Computed values

hexagonal BaAgAs in P6₃/mmc was studied in DFT (r2SCAN), where its total magnetic moment per atom equals 0.00 μB per atom.

cubic V₂MoRu in Fm3̄m was studied in DFT (r2SCAN), where its total magnetic moment per atom equals 0.00 μB per atom.

orthorhombic TiTaSi₄ in Amm2 was studied in DFT (r2SCAN), where its total magnetic moment per atom equals 0.00 μB per atom.

hexagonal Cs₃VF₈ in P6₃mc was studied in r2SCANh, where its total magnetic moment per atom equals 0.00 μB per atom.

orthorhombic Rb₂NiAuO₄ in Amm2 was studied in DFT (r2SCAN), where its total magnetic moment per atom equals 0.00 μB per atom.

Within r2SCAN+rVV10, Tb3As2S in Immm (remark: 4f moments left out) is found to have a total magnetic moment per atom of 0.00 μB per atom.

hexagonal BaGa(BO₃)F₂ in P6₃/m was studied in DFT (r2SCAN), where its total magnetic moment per atom equals 0.00 μB per atom.

Within DFT (r2SCAN), L12 Cu3Ag in Pm-3m is found to have a total magnetic moment per atom of 0.00 μB per atom.

Within DFT (r2SCAN), hexagonal Y₅Si₃C in P6₃/mcm is found to have a total magnetic moment per atom of 0.00 μB per atom.

K3Tl3Bi2 in Cmcm was studied in DFT (r2SCAN), where its total magnetic moment per atom equals 0.00 μB per atom.

rhombohedral LaSc(BO₃)₂ in R3̄ was studied in hybrid DFT (HSE06), where its total magnetic moment per atom equals 0.00 μB per atom.

orthorhombic InSnSb in Imm2 was studied in r2SCAN+rVV10, where its total magnetic moment per atom equals 0.00 μB per atom.

orthorhombic AuAsSe in Pca2₁ was studied in r2SCAN+D4, where its total magnetic moment per atom equals 0.00 μB per atom.

Within DFT (r2SCAN), hexagonal NaMgBO₃ in P6₃/mmc is found to have a total magnetic moment per atom of 0.00 μB per atom.

Within DFT (r2SCAN), Ba5Mg4Ag4 in I4/m is found to have a total magnetic moment per atom of 0.00 μB per atom.

Within DFT (r2SCAN), triclinic BaSb₈ in P1̄ is found to have a total magnetic moment per atom of 0.00 μB per atom.

Within DFT (r2SCAN), orthorhombic Ce₃Sn₅ in Cmcm (remark: the magnetic order is undecided) is found to have a total magnetic moment per atom of 0.43 μB per atom.

FeCo2B in Pnma was studied in DFT (r2SCAN), where its total magnetic moment per atom equals 1.39 μB per atom.

Within DFT (r2SCAN), tetragonal ordered CuIn₀.₅Ga₀.₅S₂ in I4̄2m is found to have a total magnetic moment per atom of 0.00 μB per atom.

Within DFT (r2SCAN), orthorhombic FeCoNi₃ in Cmcm is found to have a total magnetic moment per atom of 1.39 μB per atom.

Hf4BN3 in C2/m was studied in DFT (r2SCAN), where its total magnetic moment per atom equals 0.00 μB per atom.

hexagonal Ba₃Ru₂TaO₉ in P6₃/mmc was studied in DFT (r2SCAN) (remark: the magnetic order is undecided), where its total magnetic moment per atom equals 0.07 μB per atom.

Within r2SCAN+U, CaLaMnNbO6 in Pc is found to have a total magnetic moment per atom of 0.00 μB per atom.

rhombohedral GeP₂Se₆ in R3 was studied in r2SCAN+rVV10, where its total magnetic moment per atom equals 0.00 μB per atom.